Within DFT-LDA, a 2D sheet of stannic sulfide (+2.4% in-plane biaxial strain) (remark: without LO-TO splitting) is found to have an ω_max(Γ) of 344 cm-1. Within EAM (force field), Ta2Co3Ag2 [R3m] (remark: without LO-TO splitting) is found to have an ω_max(Γ) of 254 cm-1. Within DFT (PBEsol), CsCl-type AgCd (biaxial ε_∥ = +1.5%, (001) plane) (remark: without LO-TO splitting) is found to have an ω_max(Γ) of 141 cm-1. orthorhombic Cu4InSn2Sb [Pmm2] was studied in PET-OMat-S (machine-learned potential) (remark: without LO-TO splitting), where its ω_max(Γ) equals 183 cm-1. Within PET-OMat-S (machine-learned potential), trigonal PbZn5S4Se2 [P3m1] (remark: without LO-TO splitting) is found to have an ω_max(Γ) of 302 cm-1. Within DFT (PBEsol), tetrabasic lead sulfate (Pb5SO8) (biaxially strained by +2% in the (001) plane, cell otherwise fixed) (remark: without LO-TO splitting) is found to have an ω_max(Γ) of 1055 cm-1. Within DFT (PBEsol), monoclinic VAu [P21/m] (remark: without LO-TO splitting) is found to have an ω_max(Γ) of 286 cm-1. tetragonal Ba2SH2 [I4/mmm] was studied in DFT (PBEsol) (remark: without LO-TO splitting), where its ω_max(Γ) equals 897 cm-1. Within MACE-MPA-0 (machine-learned potential), cubic HfPdCoGa [F-43m] (remark: without LO-TO splitting) is found to have an ω_max(Γ) of 168 cm-1. Within PET-OMat-S (machine-learned potential), tetragonal LaRu12 [I4/mmm] (remark: without LO-TO splitting) is found to have an ω_max(Γ) of 258 cm-1. Within rVV10, monoclinic C6H3Cl2NO2 [P21/m] (remark: without LO-TO splitting) is found to have an ω_max(Γ) of 3140 cm-1. tetragonal YFe2Al2 [I4/mmm] was studied in MACE-MPA-0 (machine-learned potential) (remark: without LO-TO splitting), where its ω_max(Γ) equals 309 cm-1. monoclinic Mg3Sn3Se2Te4 [C2/m] was studied in PET-MAD-S 1.6 (machine-learned potential) (remark: without LO-TO splitting), where its ω_max(Γ) equals 218 cm-1. Within DFT (PBEsol), trigonal Be3Cd3SeTe5 [P3m1] (remark: without LO-TO splitting) is found to have an ω_max(Γ) of 508 cm-1. Within DFT (PBEsol), orthorhombic InAl5NAs5 [Pmm2] (remark: without LO-TO splitting) is found to have an ω_max(Γ) of 446 cm-1. tetragonal Mg2CuInS4 [I-42m] was studied in MACE-MPA-0 (machine-learned potential) (remark: without LO-TO splitting), where its ω_max(Γ) equals 331 cm-1.